First-principles data

[r2SCAN on HSE06 geometries] InGaZnO4 (space group P2/m), Li on Zn's site next to Mg on Zn's site, Ga and Zn ordered in rows, charge 0, spin 1/2, about C1 symmetry, nucleus: Ga with 4 O at 1.84 to 1.88 Å, 2.65 Å from the atom with the most spin (remark: the isotropic part lacks core polarization; in a test radical the isotropic part was over 25% off the all-electron value): A_iso(⁶⁹Ga) = -31.9 MHz, dipolar hyperfine coupling T(⁶⁹Ga) (A∥ = A_iso + 2T) = -0.38 MHz